compound	symmetry	method	longitudinal modulus M passed to AMSET [GPa]
GaAlSb2	R3m	strained cells' stresses (r2SCAN)	99